Computed values

## CaRuVO6 in P-31c, No. 163
r²SCAN shifted to the HSE06 gap results
n(0): 2.49
clamped-ion dielectric permittivity ε(∞): 6.19
optical constant n at 589 nm: 2.77
optical birefringence (λ → ∞): 0.405
Δn(589 nm): 0.630
lowest photon energy with direct absorption coefficient α_dir ≥ 1 μm⁻¹: 2.50 eV

## CrPd12Ag3 in P4/mmm
r2SCAN results
formation energy from the elements: -0.1 eV per atom

## Hf4InC2P in P-6m2, No. 187
r2SCAN results
interband part of Im ε(ω) at a photon energy of 0.5 eV: 11
interband part of Im ε(ω) at a photon energy of 0.75 eV: 22
interband part of Im ε(ω) at a photon energy of 1 eV: 13
interband part of Im ε(ω) at a photon energy of 1.25 eV: 12
interband part of Im ε(ω) at a photon energy of 1.5 eV: 19
interband part of Im ε(ω) at a photon energy of 2 eV: 16

## Sc3Hf2Zr in P21/m, No. 11
r2SCAN results
Fermi-level density of states g(E_F) in the presence of SOC: 1.32 per eV per atom
cohesive energy with SOC: 4.93 eV per atom

## TiIrSe4 in C2/m, No. 12
r²SCAN+rVV10 results
remark: metallic, and in good metals electrons carry most of the heat
ratio of bulk modulus to shear modulus: 2.04
longitudinal speed of sound: 3.05 km s⁻¹
transverse sound velocity: 1.66 km s⁻¹
average sound velocity: 1.86 km s⁻¹
T_D: 200 K
minimum lattice thermal conductivity: 0.46 W m⁻¹ K⁻¹

## IrPd3Pt12 in P4/mmm
r2SCAN results
number of electrons in occupied 5d states per Ir atom: 7.9
normalized first moment of the occupied Ir 5d projected density of states about E_F: -3.31 eV
number of electrons in occupied 4d states per Pd atom: 9.2
normalized first moment of the occupied Pd 4d projected density of states about E_F: -2.84 eV
number of electrons in occupied 5d states per Pt atom: 8.9
normalized first moment of the occupied Pt 5d projected density of states about E_F: -3.42 eV

## Ba2Au6GaAl in C2/m, No. 12
r2SCAN results
reflectivity at 450 nm: 55 %
reflectivity at 550 nm: 54 %
reflectivity at 633 nm: 59 %
reflectivity at 650 nm: 60 %

## Hf3NbAl2 in P-3m1, No. 164
r2SCAN results
mean atoms-in-molecules (AIM) basin volume for Hf: 17.6 Å3
mean atoms-in-molecules (AIM) basin volume for Nb: 20.7 Å3
mean atoms-in-molecules (AIM) basin volume for Al: 20.4 Å3